alpha-Ge, Hg(Ge) defect, at the measured lattice, charge -1, spin 1/2, about Cs symmetry, nucleus: Ge with 3 Ge at 2.42 to 2.43 Å and 1 Hg at 2.50 Å, 4.13 Å from the atom with the most spin by HSE06 (remark: probably depends on the cell's size; sensitive to the k-mesh) → atomic spin population (Voronoi partitioning) 0.004 electrons, s-projected spin magnetization within the atom's PAW sphere -0.001 electrons, N_d↑ − N_d↓ in the atom's PAW sphere 0.002 electrons
clean Mo(110), band of the bend of CH bonded to two C and two Mo (mixed with the C-C stretch of CH bonded to two C and two Mo; the 3rd highest in wavenumber of 7 such; 2 modes per cell) at the reacting site before the step C5H5* + H* → CpH (earlier: CpH dissociates at a bond to H), cell covering 1.1 square nanometres by r2SCAN+rVV10 (remark: not checked against measurements) → surface-normal component of the infrared intensity per cell 0.2 km/mol
CHCHCCHCHCHO* → CHCHCCHCHCO* + H* on Rh(100) by harmonic transition-state theory on r2SCAN+rVV10//rev-vdW-DF2 (remark: the same calculation in rev-vdW-DF2 missed its lab check on barriers) → log₁₀ of the forward rate constant k_f (s⁻¹) at 200 °C 11.4, log₁₀ of the forward rate constant k_f (s⁻¹) at 300 °C 11.7, log₁₀ of the forward rate constant k_f (s⁻¹) at 400 °C 12.0, lg(k_rev/s⁻¹) at 300 °C, site-normalised, unit coverages 6.6
O vacancy capturing one H in amorphous In-Hf-O (In:Hf = 5:1), averaged over sites by HSE06 (relaxed in HSE06) + transition-state theory with r2SCAN prefactors (remark: a learned potential made the glass; not checked against measurements; in r2SCAN it would probably ionise first at some sites) → log10(k/s⁻¹) for the lowest-barrier M–H → hydroxyl conversion at 100 °C, q = +1 -2.5, log10(k/s⁻¹) for the lowest-barrier M–H → hydroxyl conversion at 250 °C, q = +1 1.9, log10(k/s⁻¹) for the lowest-barrier M–H → hydroxyl conversion at 400 °C, q = +1 4.4
InGaZnO4 [P2/m], interstitial N, Ga and Zn ordered in rows, charge 0, spin 1/2, about Cs symmetry, nucleus: N with 1 O at 1.34 Å, 1 Ga at 1.91 Å and 1 In at 2.18 Å, part of the defect and with the most spin by r2SCAN on HSE06 geometries (remark: in a test radical the isotropic part was over 25% off the all-electron value) → ¹⁴N isotropic hyperfine coupling constant 52.8 MHz, dipolar hyperfine coupling T of ¹⁴N (A∥ = A_iso + 2T) 38.8 MHz
SiH2I2/NiSi(111) adsorption system (Ni/Si-terminated, 8.6 CO/nm² preadsorbed), 1.16 nm² of surface per periodic cell by rev-vdW-DF2 (remark: this method missed its lab check on clean surfaces; the surface itself rearranges; it may split as it lands) → surface binding energy of the adsorbate, E_b (negative if bound) -0.44 eV
amorphous In-Ga-Zn-O (In:Ga:Zn = 1:1:2), Zn atom (with a share of the trapped electrons; neighbours O at 2.03 and 2.06 Å; H at 1.72 Å; nearest metal Zn at 2.42 Å; 1.52 Å from the defect) at an O vacancy with one H 2.4 Å away (charge -1; as H on metal; the missing O was bonded to 1 In, 1 Ga and 2 Zn; the metals nearest to the vacant site are Zn at 1.5 Å, Zn at 1.6 Å, In at 2.0 Å, Ga at 3.0 Å and Ga at 3.6 Å) by r2SCAN (remark: such values missed their lab check; a learned potential made the glass; it may ionize in a larger cell; metals trap two of the electrons, and in HSE06 such forms are almost never as stable as charge +1; includes a lasting rearrangement of the glass) → ⁶⁷Zn quadrupole coupling constant (C_Q) -11.9 MHz, EFG asymmetry parameter η 0.51
vapor-phase ligand metathesis of GeCl4 with In(CH3)3 giving GeCl3CH3 and In(CH3)2Cl by transition-state theory with Eckart tunneling on ωB97M-V//ωB97X-D3(BJ) (remark: not checked against measurements) → log₁₀[k_∞(100 °C)/(cm³ molec⁻¹ s⁻¹)] -25.2, log₁₀[k_∞(200 °C)/(cm³ molec⁻¹ s⁻¹)] -23.2, log₁₀[k_∞(300 °C)/(cm³ molec⁻¹ s⁻¹)] -21.8, log₁₀[k_∞(400 °C)/(cm³ molec⁻¹ s⁻¹)] -20.8
the reaction SiF3N(CH3)2* → N(CH3)2* + SiF3* on Si/Ti-terminated C54-TiSi2(131) (axes a < b < c) by harmonic transition-state theory on rev-vdW-DF2 (remark: this method missed its lab check on barriers; DFT didn't follow the whole path) → log₁₀ of the forward rate constant k_f (s⁻¹) at 200 °C 9.8, log₁₀ of the forward rate constant k_f (s⁻¹) at 300 °C 10.3, log₁₀ of the forward rate constant k_f (s⁻¹) at 400 °C 10.5, lg(k_rev/s⁻¹) at 300 °C, site-normalised, unit coverages 1.8, base-10 logarithm of the reactive sticking coefficient at 300 °C 0.0
AlN(0001), with OH on three in four of the top Al atoms and H2O on the rest, F atom (no bond to the surface; accepting 3 H bonds from O) of reacted HF (split into F (with no bond to the surface) and H (on O)), coverage 1.00 per nm² by HSE06 ΔSCF on r2SCAN+rVV10 geometries (remark: its lab check passed, but had no case like this; the slab has an unscreened polarization field; the surface is metastable, as it has a lower form; the slab's own field lowers the top's lines by roughly 0.55 eV against the substrate's; other products may be lower) → F 1s core-level binding energy (CLBE, from the surface's pre-adsorption vacuum level, aligned to one measured peak) 689.12 eV
α-Al2O3(0001) hydroxylated to 15.3 bridging OH/nm², reaction O-Ti(OiPr)3* + H2O → O-Ti(OH)(OiPr)2* + iPrOH (co-reactant's ligand exchange; following O-H* + Ti(OiPr)4 → O-Ti(OiPr)3* + iPrOH; the grafted Ti is bonded to one O and two OH of the surface), calculated in a cell of 1.37 square nanometers by r2SCAN+rVV10 (remark: charges from the smooth valence density) → transition-state Bader charge of the reacting titanium atom 2.31 e, transition-state Bader charge of the reacting hydrogen atom 0.65 e
the gas-phase dissociative electron attachment e⁻ + ZrPh(OMe)3 → ZrPh(OMe)2 + OCH3⁻ by ωB97M-V//ωB97X-D3(BJ) (remark: not checked against measurements) → minimum energy thermochemically required for the reaction at 0 K 3.58 eV
bare rutile TiO2(110), ordered monolayer of the phosphonic acid C11H23O3P (R-PO(OH)2 → RPO3H* + H*, R = undec-10-enyl, H* on a surface anion), 5.23 molecules per nm², 2 per cell by BEEF-vdW on rev-vdW-DF2 geometries (remark: not checked against measurements; sensitive to the slab's thickness; not every molecule is bonded to the surface; protons moved, so the layer isn't quite the equation's product) → SAM formation energy per molecule vs the unfunctionalized surface and gas-phase precursor (negative if exothermic) -1.86 eV
product complex of the gas-phase protolysis Ru(CH2CHCH2)2(cod) + CH3OH → Ru(CH2CHCH2)(CH3O)(cod) + CH3CHCH2, singlet; cod: 1,5-cyclooctadiene by PW6B95-D3(BJ)//ωB97X-D3(BJ) (remark: not checked against measurements) → ΔH_298 with respect to the isolated reactants 30.8 kJ/mol
gas-phase dissociation TeH(OtBu)⁻ → TeH + OtBu⁻ by ωB97M-V//ωB97X-D3(BJ) (remark: not checked against measurements) → dissociation energy D_0 1.01 eV
gaseous Mo(MeCp)(NO), name: (methylcyclopentadienyl)(nitrosyl)molybdenum by binary-encounter-Bethe (BEB) theory on G0W0 levels//ωB97X-D3(BJ) (remark: not checked against measurements; a ground state's spin is unsure) → Maxwellian EII rate coefficient at kT_e = 2 eV 1.9e-15 m³/s, Maxwellian EII rate coefficient at kT_e = 3 eV 1e-14 m³/s, Maxwellian EII rate coefficient at kT_e = 5 eV 4.7e-14 m³/s, Maxwellian EII rate coefficient at kT_e = 10 eV 2e-13 m³/s
the reaction SiClF2* → SiClF* + F* on Si/Ti-terminated Ti5Si3(0001) by optB88-vdW//rev-vdW-DF2 (remark: the same calculation in rev-vdW-DF2 missed its lab check; the program warned about an electronic state; no saddle was found on the path) → E_a along the proposed path (from the adsorbed reactant) 0.48 eV
the gas-phase dissociative electron attachment e⁻ + SiCl3(OiPr) → SiCl2(OiPr) + Cl⁻ by CCSD(T)//ωB97X-D3(BJ) (remark: not checked against measurements) → minimum energy thermochemically required for the reaction at 0 K 1.32 eV
bixbyite In2O3, Ag(In) defect, on In bonded to 6 O at 2.18 Å on average, magnetization 0 μB per cell at charge +2 and 1 μB per cell at charge +1 by DD-r2SCAN (remark: a lower electronic state was found; such values missed their lab check) → reorganization energy in charge state +2, from the optimized geometry of charge state +1 0.92 eV, Huang–Rhys S of the final charge state +2 after a vertical transition at the geometry of charge state +1 19, effective vibrational quantum ħΩ at charge +2 along the generalized coordinate Q between charge states +2 and +1 44 meV, reorganization energy in charge state +1, from the optimized geometry of charge state +2 1.02 eV, Huang–Rhys S of the final charge state +1 after a vertical transition at the geometry of charge state +2 24, effective vibrational quantum ħΩ at charge +1 along the generalized coordinate Q between charge states +2 and +1 38 meV
wurtzite GaN [P63mc], Be on Ga's site next to Cd on Ga's site, in its lowest form at each charge by HSE06 (remark: the pair may not be bound; not checked against measurements) → formation enthalpy change ΔH_f of the defect (q = -2, E_F = E_VBM) at -1.5% hydrostatic volumetric strain 39 meV, formation enthalpy change ΔH_f of the defect (q = -2, E_F = E_VBM) at +1.5% hydrostatic volumetric strain -45 meV, formation enthalpy change of the defect in charge state -2 with -2% equibiaxial strain in the (001) plane, Fermi energy at the valence-band edge -70 meV, formation enthalpy change of the defect in charge state -2 with +2% equibiaxial strain in the (001) plane, Fermi energy at the valence-band edge -286 meV, strain-induced shift in formation energy for the lowest-energy defect orientation, uniaxial stress along [100], -1% strain, q = -2, E_F = E_VBM -88 meV, strain-induced shift in formation energy for the lowest-energy defect orientation, uniaxial stress along [100], +1% strain, q = -2, E_F = E_VBM -76 meV
Ru/o-ZrO2/Ru stack in short circuit ((111)-oriented Pca2_1 film, (0001)-oriented metal), 6 cation planes thick, hcp Ru strained to fit the film, abrupt single-domain model, polarization counted from cubic fluorite, with 1 O removed for each outermost cation at its top interface, polarized toward the top interface by PBEsol on r2SCAN+rVV10 geometries (remark: not checked against measurements) → top-contact Schottky barrier for electrons minus that of the stoichiometric contact -0.57 eV
amorphous In-Ga-Zn oxide (In:Ga:Zn = 4:1:1), Ga atom (bonded to 4 O; 3.01 Å from the defect) at an O vacancy holding one H (charge +1; as H on metal; the missing O was bonded to 4 In; nearest metals In at 2.1 Å, In at 2.3 Å, In at 2.5 Å, In at 2.6 Å and Ga at 3.3 Å) by r2SCAN (remark: not checked against measurements; a learned potential made the glass; without the cell's charged background, about 0.2 eV higher per unit of positive charge; with the core hole its sign may differ) → initial-state Ga 1s core-level shift (CLS) from the mean Ga binding energy in the defect-free film -0.19 eV, initial-state chemical shift of the Ga 1s XPS binding energy from the same atom's defect-free value -0.05 eV
amorphous Ga-Zn-O with Ga:Zn = 2:1, O atom (neighbours Ga at 1.86 Å (which has 4 O), Ga at 1.89 Å (4 O), Ga at 1.95 Å (3 O); 3.18 Å from the defect) at an O vacancy (charge 0; the missing O was bonded to 2 Ga and 1 Zn; nearest metals Zn at 1.6 Å, Ga at 1.7 Å, Ga at 2.4 Å, Ga at 3.1 Å and Ga at 3.2 Å), broadening of 1 eV, energy axis shifted so the ZnO peak matches experiment by r2SCAN with a full core hole (remark: such values missed their lab check; a learned potential made the glass) → O K-edge absorption onset at a cross section of 0.25 Mb 532.64 eV, O K-edge XAS centroid (528–548 eV) 538.60 eV, photon energy of the 1st of 2 absorption maxima at the oxygen K edge 535.4 eV, position of the 2nd of 2 oxygen K-edge absorption peaks 545.0 eV
amorphous In-Zn-O with In:Zn = 1:2, O atom (neighbours In at 2.07 Å (which has 5 O), In at 2.16 Å (5 O), In at 2.19 Å (6 O)), defect-free quenched configuration #6, spectral broadening 1 eV, measured ZnO peak used as the energy calibration standard by r2SCAN with a full core hole (remark: not checked against measurements; a learned potential made the glass) → O K-edge XANES peak height (absolute cross section, peak 1 of 2) 0.96 Mb, σ_peak (O K-edge, 2nd of 2 peaks) 0.87 Mb